[r²SCAN] amorphous mixed oxide of indium, gallium and zinc in the atomic proportions 4:1:1, O atom (bonded to 2 In, 1 Ga and 1 Zn; 3.93 Å from the defect) at interstitial H (charge +1; as a hydroxyl; nearest metals In at 2.5 Å, Zn at 2.5 Å, In at 2.6 Å, In at 2.8 Å and In at 3.0 Å) (remark: not checked against measurements; a learned potential made the glass; without the cell's charged background, about 0.2 eV higher per unit of positive charge; with the core hole its sign may differ): O 1s XPS binding energy shift (initial-state approximation) referenced to the mean of all O sites in the defect-free film = 0.16 eV, defect-induced initial-state shift in the O 1s binding energy of the same atom = 0.16 eV
[r2SCAN+rVV10] zinc-blende InSb (F-43m, no. 216), substitutional gadolinium on the indium site: Bader charge on Gd for defect charge state q = 0 = 1.59 e
[r2SCAN on r2SCAN+rVV10 geometries] (OH + H)/Si(100)-(2×1) (one pair per dimer, all OH on one side of the row), C atom (in C2H6Ga; bonded to 3 H and Ga; one of 2 alike) of the adsorbed product of the step O-H* + GaMe3 → O-GaMe2* + CH4, coverage = 0.85/nm2 (remark: the surface is metastable, as it has a lower form; the product may have lower forms): Bader charge on C in the ground state = -0.35 e, final-state partial charge on C from Bader analysis, including the charge of the core hole = -1.19 e, Bader electrons gained by the adsorbate upon core-hole creation (overestimates the charge transfer) = 0.12, initial-state C 1s CLS range over like atoms (max − min) = 0.05 eV
[RPBE+D4] Ti diffusion in bulk Cu (remark: the same calculation in r2SCAN missed its lab check): sum of migration energy and any defect formation energy = 2.40 eV
[LAK on r2SCAN geometries] gallium zinc oxide (amorphous, 1 Ga per 1 Zn), Ga atom (bonded to 4 O; 2.52 Å from the defect) at an O vacancy (charge +2; the missing O was bonded to 3 Ga; nearest metals Ga at 1.8 Å, Ga at 2.2 Å, Ga at 2.5 Å, Zn at 2.9 Å and Zn at 3.8 Å) (remark: such values missed their lab check; a learned potential made the glass; includes a lasting rearrangement of the glass; the sign means little, as η is near 1): ⁷¹Ga quadrupolar coupling constant C_Q = 31.4 MHz
[rev-vdW-DF2] RuH2(PF3)4(ads) → RuH2(PF3)3(ads) + PF3(ads) on mixed-terminated (Al/Ru) RuAl(110) (remark: this method missed its lab check; a pose with a barely broken bond is lower; only an estimate, as no saddle converged): Ea from the adsorbed reactant = 0.29 eV
[TASK] interstitial Si near the interface of HfO2/SiO2 on Si(001), 2.6 Å into the amorphous SiO2 from interface 1, the upper (001) face of Si against SiO2, bonded to 2 O at charge +2, bonded to 1 O + 2 Si at charge -2 (remark: one site in one model; shallow levels aren't counted; includes a wider rearrangement of the stack; the defect moves or rebonds away from this site): preferred charge state for a Fermi level at the Si valence-band edge = 0.00 e, defect charge state with the Fermi level at the Si conduction band edge = -2 e
[r2SCAN on r2SCAN+rVV10 geometries] hexagonal 2H-MoTe2 (P63/mmc) with Te sites 1.56% occupied by N (4.1×10²⁰ dopants/cm³), neutral dopants periodically arranged in the layered bulk, cell fixed to the undoped r2SCAN+rVV10 one, spin-orbit interaction omitted (remark: not checked against measurements; its carriers are neither clearly free nor bound): doping-induced conduction band edge shift (aligned at the host cores) = 0.052 eV, unfolded spectral weight of the conduction band minimum = 88 %, CBM weight on N = 0.2 %, exchange splitting of the conduction band minimum (minority minus majority spin) = 0.017 eV
[harmonic transition-state theory on r2SCAN+rVV10//rev-vdW-DF2] the reaction Ru(Me-amd)2(CO)2* → Ru(Me-amd)2(CO)* + CO* on Ru(0001) precovered with 7.5 O per nm², 1.59 nm² cell, Me-amd: N,N'-dimethylacetamidinate (remark: the same calculation in rev-vdW-DF2 missed its lab check on clean surfaces' barriers; the barrier may be far too high, as the path may not begin at the reactant's lowest pose; may be too fast, as any rise to the separated fragments isn't counted): log10(kf/s⁻¹) at 200 °C = 4.9, log10(kf/s⁻¹) at 300 °C = 6.4, log10(kf/s⁻¹) at 400 °C = 7.4, log10 of the reactive uptake coefficient at 300 °C, excluding site blocking by the layer = 0.0
[r2SCAN on HSE06 geometries] HfZrO4 (Pc), Ta on Hf's site next to a vacancy of O, polar orthorhombic phase, Hf and Zr in alternate (001) planes, charge -2, spin 1/2, on the O site with 1 Hf and 2 Zr at a mean 2.11 Å, about C1 symmetry, nucleus: Zr with 6 O at 2.16 to 2.46 Å and 1 Ta at 2.83 Å, 2.83 Å from the atom with the most spin (remark: not checked against measurements): quadrupolar coupling constant of ⁹¹Zr = -47.3 MHz
[rev-vdW-DF2] the reaction Ir(hfac)(CO)2* → Ir(CF3C(O)CC(CF3)O)(CO)2* + H* on Ir(111) precovered with 5.0 O per nm², 1.61 nm² cell, hfac: hexafluoroacetylacetonate (remark: the barrier may be far too high, as the path may not begin at the reactant's lowest pose): d(C–H) at the transition state for the bond being cleaved = 1.50 Å, transition-state imaginary-mode wavenumber with immobile slab atoms, sign dropped = 731 cm-1, net Bader charge of the adsorbate at the transition state = -0.32 e, zero-point energy correction to the forward activation energy = -0.20 eV
[PBEsol ΔSCF on r2SCAN+rVV10 geometries] pristine MgO(100), Co atom (bonded to 7 C) of intact adsorbed CoCp(CO)2, coverage = 0.71/nm2 (remark: its lab check passed, but had no case like this; its calibration, in a metal, may not carry over; less sure, as electrons probably drifted into a level that the hole pulls down; less sure for a transition metal in a compound): BE(Co 2p3/2) relative to E_vac of the surface prior to adsorption (single-line experimental calibration) = 786.04 eV